Simulation summary

compound; symmetry; system; method; remark; result
wurtzite GaN; P63mc; interstitial N, charge +1, Cs symmetry; HSE06 at r2SCAN's lattice; -; length of the defect's N-N bond 1.256 Å
clean Cu(111); -; N atom (bonded to N and C, and to Cu of the surface) of intact adsorbed benzotriazole, surface coverage 1.14 nm⁻²; r2SCAN+rVV10; -; "N-N bond distance 1.32 Å; d_N-C 1.37 Å; adsorbate–substrate bond distance d(N–Cu) 2.07 Å; Δz above the uppermost heavy atom of the adsorbate-free surface 2.0 Å"
clean TiN(100) slab; -; N atom (bonded to N, and to Ti of the surface) of intact adsorbed N2, surface coverage 0.86 nm⁻²; r2SCAN+rVV10; -; "N-N bond distance 1.11 Å; adsorbate–substrate bond distance d(N–Ti) 2.17 Å; Δz above the uppermost heavy atom of the adsorbate-free surface 2.1 Å"
alpha-Al2O3; -; complex of N replacing O and N replacing O (N_O–N_O), C1 geometry, q = 0; PBEsol at r2SCAN's lattice; -; length of the defect's N-N bond 1.666 Å
monoclinic HfO2; -; complex of interstitial N and interstitial N (N_i–N_i), C1-symmetric defect at the 3-fold O site, q = +2; HSE06 at r2SCAN's lattice; -; length of the defect's N-N bond 1.211 Å
bare Ge(100), with buckled dimers (p(2×2)); -; "N atom (in N2, which has no bond to the surface; bonded to N; one of 2 alike) of reacted N2O (split into N2 (with no bond to the surface) and O (on Ge)), coverage 0.78 per nm²"; r2SCAN+rVV10; other products may be lower; "N-N bond distance 1.09 Å; Δz above the uppermost heavy atom of the adsorbate-free surface 2.1 Å"
ZnGaInO4; P2/m; complex of N replacing O and N replacing O (N_O–N_O), host with Ga and Zn in rows, net charge +1, approximately C2h but strictly Ci; RPBE at r2SCAN's lattice; the defect has a further local mode, which wasn't calculated; length of the defect's N-N bond 1.412 Å
β-Si3N4; -; N self-interstitial (N_i), q = +2, point group Cs; HSE06 at r2SCAN's lattice; -; length of the defect's N-N bond 1.157 Å
α-cristobalite SiO2(101) slab with single (Q3) silanols at a coverage of 4.9 nm⁻²; -; "N atom (in a molecule with no bond to the surface; bonded to N and C; accepting an H bond from O) of intact adsorbed benzotriazole, surface coverage 0.61 nm⁻²"; r2SCAN+rVV10; -; "N-N bond distance 1.30 Å; d_N-C 1.37 Å; hydrogen-bond distance to the H of the donor O–H group 1.69 Å; Δz above the uppermost heavy atom of the adsorbate-free surface 1.6 Å"
clean Ir(111); -; N atom (bonded to N) of intact adsorbed N2, surface coverage 0.98 nm⁻²; r2SCAN+rVV10; -; "N-N bond distance 1.11 Å; Δz above the uppermost heavy atom of the adsorbate-free surface 3.2 Å"
wurtzite ZnO; -; complex of N replacing O and N replacing O (N_O–N_O), C1 geometry, q = +2; HSE06 at r2SCAN's lattice; "the structure may be metastable in r2SCAN; the structure changed as it relaxed"; length of the defect's N-N bond 1.100 Å
bare NiSi(010), in the setting Pnma, whose b is the shortest axis; -; "N atom (in N2; bonded to N, and to Ni of the surface) of reacted N2O (split into N2 (on Ni) and O (on Si)), coverage 0.89 per nm²"; r2SCAN+rVV10; "the thin slab distorts; the surface is metastable, as it has a lower form; other products may be lower"; "N-N bond distance 1.10 Å; adsorbate–substrate bond distance d(N–Ni) 1.85 Å; Δz above the uppermost heavy atom of the adsorbate-free surface 2.2 Å"
bare RuAl(110); -; N atom (bonded to N, and to Ru of the surface) of intact adsorbed N2O, coverage 1.00 per nm²; r2SCAN+rVV10; at best metastable, as a reacted form is lower; "N-N bond distance 1.21 Å; adsorbate–substrate bond distance d(N–Ru) 1.88 Å; Δz above the uppermost heavy atom of the adsorbate-free surface 2.0 Å"
clean Rh(111); -; N atom (bonded to N, and to 2 Rh of the surface) of intact adsorbed N2O, surface coverage 1.01 nm⁻²; r2SCAN+rVV10; at best metastable, as a reacted form is lower; "N-N bond distance 1.35 Å; adsorbate–substrate bond distance d(N–Rh) 2.03 Å; Δz above the uppermost heavy atom of the adsorbate-free surface 1.6 Å"
Ru(0001), with a quarter layer of O in hcp hollows (2×2); -; N atom (bonded to N and O) of intact adsorbed N2O, coverage 0.99 per nm²; r2SCAN+rVV10; at best metastable, as a reacted form is lower; "N-N bond distance 1.13 Å; d_N-O 1.18 Å; Δz above the uppermost heavy atom of the adsorbate-free surface 2.0 Å"